Computed values

## Zr8Co3Pd in C222
r2SCAN results
formation energy from the elements: -0.23 eV per atom

## SrPd2GaAl in P4/nmm
r2SCAN results
formation energy from the elements: -0.77 eV per atom

## Mg3Rh2AuIn3 in P-62m
r2SCAN results
formation energy from the elements: -0.44 eV per atom

## Pd5Cu4Al in P4/mmm
r2SCAN results
formation energy from the elements: -0.34 eV per atom

## Sc2Zn2In in Cmmm
r2SCAN results
formation energy from the elements: -0.45 eV per atom

## Ra3MnNb2O9 in P-3m1
r2SCAN+U results
formation energy from the elements: -3.08 eV per atom

## HfZrCoSi2 in C2/m
r2SCAN results
formation energy from the elements: -0.88 eV per atom

## NaBiSnS3 in P21/m
r2SCAN+rVV10 results
formation energy from the elements: -0.71 eV per atom

## KCmSe2 in R-3m
r2SCAN+rVV10 results
formation energy from the elements: -1.95 eV per atom

## Zr4CoAu in P4/mmm
r2SCAN results
formation energy from the elements: -0.33 eV per atom

## ThCl4 in I4_1/a
r2SCAN+rVV10 results
formation energy from the elements: -2.59 eV per atom
experiment: formation enthalpy -1186.8 kJ/mol (tetragonal, 298 K)

## Ca3ThZr2N6 in C2/m
r2SCAN results
formation energy from the elements: -1.68 eV per atom

## Tl2YBiSe4 in P2/m
r2SCAN+rVV10 results
formation energy from the elements: -1.05 eV per atom

## TaRuPd2 in P4/mmm
r2SCAN results
formation energy from the elements: -0.35 eV per atom

## KCeP4O12 in P2_1
r2SCAN+U results
formation energy from the elements: -2.76 eV per atom

## LaY in R3m
r2SCAN results
formation energy from the elements: 0.00 eV per atom

## LiCuCO3 in Ibca
r2SCAN results
formation energy from the elements: -1.44 eV per atom

## Y2CuB2 in Cmmm
r2SCAN results
formation energy from the elements: -0.39 eV per atom

## Rb2CmCl5 in Pnma
r2SCAN+rVV10 results
formation energy from the elements: -2.52 eV per atom

## C14H10O8 in C2/c
r2SCAN+rVV10 results
formation energy from the elements: -0.45 eV per atom

## C14H9Cu2N5S2 in P2_1
r2SCAN+rVV10 results
formation energy from the elements: 0.03 eV per atom

## Ti2PdBi in P-3m1
r2SCAN+rVV10 results
formation energy from the elements: -0.34 eV per atom

## B2 NiAl
r2SCAN results
formation energy from the elements: -0.68 eV per atom
experiment: formation enthalpy -120 kJ/mol (B2)

## CaAu2Sn3 in C2/m
r2SCAN results
formation energy from the elements: -0.39 eV per atom